Simulation summary

NaLiWF6 (C2/c, no. 15); r²SCAN+U; m_h* along a 9.2 mₑ; hole effective mass along b 30 mₑ
CsNa2GaF6 (R3, no. 146); r2SCAN; ab-plane hole mass 16 mₑ; effective mass of holes in the c direction 10 mₑ
Sr2P3 (P21/c, no. 14); r²SCAN+rVV10; effective mass of holes in the c direction 1.7 mₑ; effective mass of holes normal to the (100) plane 4.6 mₑ; hole effective mass along b 6.0 mₑ
Li2GeS3 (Cmc21); r2SCAN; effective mass of holes in the c direction 0.53 mₑ; m_h* along a 3.2 mₑ; hole effective mass along b 3.5 mₑ
KAuSe (Cmcm); r²SCAN+rVV10; effective mass of holes in the c direction 0.52 mₑ; m_h* along a 0.98 mₑ; hole effective mass along b 2.7 mₑ
FrLiI2 (P4/nmm, no. 129); r²SCAN+rVV10; ab-plane hole mass 0.44 mₑ
Hg3GeTe2F6 (C2/m, no. 12); r²SCAN+rVV10; hole effective mass along b 0.87 mₑ; m_h* (11° from c*) 1.2 mₑ; effective hole mass along a direction 11° from the a axis 1.9 mₑ
ordered Cd0.5Zn0.5Se (P3m1, no. 156); r²SCAN+rVV10; ab-plane hole mass 0.82 mₑ; effective mass of holes in the c direction 1.7 mₑ
CuInO(PO4) (Pnma, no. 62); r2SCAN; hole effective mass along b 4.0 mₑ; effective mass of holes in the c direction 4.8 mₑ; m_h* along a 16 mₑ
CrSn(SO4)2 (C2/m); r²SCAN+U; m*_h (19° off [10−1]) 7.2 mₑ; hole effective mass along b 19 mₑ; m_h* (21° from c*) 31 mₑ
Rb2GeO3 (P21/c); r2SCAN; m_h* (11° from c*) 35 mₑ
C8H16BaN4O9S2 (P-1, no. 2); r²SCAN+rVV10; effective mass of holes in the [110] direction 3.5 mₑ; m_h* (10° from c*) 18 mₑ; m*_h (10° off [1−10]) 22 mₑ